Calculated properties

| Compound | Symmetry | Case | Method | Remark | Result |
|---|---|---|---|---|---|
| CrMoCN | P-3m1 | neutral N interstitial, 32-atom cell | optB88-vdW | - | N(E) within ~0.4 eV of EF 0.373 states/eV per atom |
| ordered HfS0.25Se1.25Te0.5 | P3m1 | - | HSE06+D3(BJ) | - | N(E) within ~0.4 eV of EF 0.118 states/eV per atom |
| IrCo5Al2 | Amm2 | - | r2SCAN+rVV10 | - | N(E) within ~0.4 eV of EF 0.884 states/eV per atom; spin polarization around the Fermi energy -69.04 %; largest on-site spin moment 1.806 μ_B |
| IrNaO6Pb2 | R3 | neutral Pb-on-Na antisite, 40 atoms per supercell | rMS-RPBEl | - | N(E) within ~0.4 eV of EF 0.363 states/eV per atom |
| AuIn2Pd5 | I4/mmm | - | vdW-DF2 | doubtful | N(E) within ~0.4 eV of EF 0.444 states/eV per atom |
| La2O | P4/mmm | - | DFT-PBEsol | - | N(E) within ~0.4 eV of EF 0.887 states/eV per atom |
| Au | R-3m | neutral lattice vacancy, 27 atoms per supercell | DFT-r2SCAN | doubtful | N(E) within ~0.4 eV of EF 0.244 states/eV per atom |
| NiSiP2 | P-4m2 | neutral P vacancy, 32-atom cell | DFT-PBEsol | - | N(E) within ~0.4 eV of EF 0.420 states/eV per atom |
| Sr3Ag11 | C2/m | K substituting for Sr (16-fold site), 1 in 6 | rMS-RPBEl | - | N(E) within ~0.4 eV of EF 0.324 states/eV per atom |
| rhombohedral Cr2Se3 | R-3 | Co-on-Cr substitution (site 2 of 3), x_Co = 12.5% | DFT-PBEsol | - | N(E) within ~0.4 eV of EF 0.483 states/eV per atom; spin polarization around the Fermi energy 53.28 %; total spin magnetic moment of the cell 20.95 μ_B; largest on-site spin moment 2.915 μ_B |
| LaNiRhSn2 | P4/nmm | - | DFT-r2SCAN | - | N(E) within ~0.4 eV of EF 0.519 states/eV per atom |
| Co2NiTi | P4/mmm | neutral Ni-site vacancy, 32 atoms per supercell | DFT-r2SCAN | doubtful | N(E) within ~0.4 eV of EF 0.516 states/eV per atom; spin polarization around the Fermi energy -77.99 %; total spin magnetic moment of the cell 14.23 μ_B; largest on-site spin moment 1.393 μ_B |
| Ga2PdY | Cmcm | neutral Y-on-Pd antisite, 32 atoms per supercell | r2SCAN+D3(BJ)+SOC | - | N(E) within ~0.4 eV of EF 0.394 states/eV per atom |
| Ge2PdRuSr | I-4m2 | - | WC | - | N(E) within ~0.4 eV of EF 0.419 states/eV per atom |
| HgMoIr2 | P4/mmm | - | DFT-r2SCAN | - | N(E) within ~0.4 eV of EF 0.567 states/eV per atom; G_Hill 89.91 GPa; E_Hill 238.1 GPa; elastic constant C11 438.6 GPa; elastic constant C12 114.6 GPa; elastic constant C13 158.3 GPa |
| Co2Y2Zn | P4/mbm | - | DFT (LDA) | - | N(E) within ~0.4 eV of EF 0.939 states/eV per atom |
| ordered BaMg2Sn1.5Ge0.5 | P-4m2 | neutral native Sn interstitial, 30 atoms per supercell | SOGGA | - | N(E) within ~0.4 eV of EF 0.262 states/eV per atom |
| Cu3Ga2Mg | P6_3/mmc | - | DFT-HSE06 | - | N(E) within ~0.4 eV of EF 0.238 states/eV per atom |
| BNi6Si2 | P31m | neutral Si-site vacancy, 27 atoms per supercell | MS-B86bl | - | N(E) within ~0.4 eV of EF 0.660 states/eV per atom |
| As2BiSb | Pm | neutral As-site vacancy (next to 2 Bi and 4 Sb), 32 atoms per supercell | OFR2 | - | N(E) within ~0.4 eV of EF 0.224 states/eV per atom |
| Na2CoSe2 | Ibam | - | DFT-PBEsol | not the ground state | N(E) within ~0.4 eV of EF 0.689 states/eV per atom; spin polarization around the Fermi energy -45.04 %; largest on-site spin moment 2.075 μ_B |
| Al5Ba5Sn | P-6m2 | Bi-on-Sn substitution, 1 of 4 replaced | WC | - | N(E) within ~0.4 eV of EF 0.414 states/eV per atom |
| BiIn | P4/nmm | P-on-Bi substitution, 1 of 16 replaced | HSEsol | - | N(E) within ~0.4 eV of EF 0.242 states/eV per atom |
| Ag4IrPt7Zr4 | C2/m | closely spaced impurity pair | DFT-HSE06 | - | N(E) within ~0.4 eV of EF 0.311 states/eV per atom |
| AsPt5Zn | P4/mmm | neutral Zn-on-As antisite, 28 atoms per supercell | DFT-HSE06 | - | N(E) within ~0.4 eV of EF 0.470 states/eV per atom |
| C3NY8 | R-3m | neutral N-on-C antisite, 24 atoms per supercell | DFT-r2SCAN | - | N(E) within ~0.4 eV of EF 0.695 states/eV per atom |
| PtTe | R-3m | Mg-on-Pt substitution, x_Mg = 3.85% | DFT-HSE06 | doubtful: the k-mesh, or the interpolation on it, may be too coarse | N(E) within ~0.4 eV of EF 0.377 states/eV per atom |
| AuP8Pd3 | R-3 | neutral Pd-site vacancy, 24 atoms per supercell | r2SCAN+D3(BJ) | - | N(E) within ~0.4 eV of EF 0.315 states/eV per atom |
| In4PtSr | P2_1/m | neutral O at an interstitial site, 24 atoms per supercell | OFR2 | - | N(E) within ~0.4 eV of EF 0.351 states/eV per atom |
| AgCCa2Ni | P4/mmm | neutral Ca-site vacancy, 30 atoms per supercell | DFT-PBEsol | - | N(E) within ~0.4 eV of EF 0.386 states/eV per atom |
| CHfTeZr | P6_3mc | neutral Te-on-Hf antisite, 32 atoms per supercell | r2SCAN+SOC | - | N(E) within ~0.4 eV of EF 0.268 states/eV per atom |
| Br2Cl2CuTl2 | I4/mmm | - | OFR2 | - | N(E) within ~0.4 eV of EF 0.370 states/eV per atom |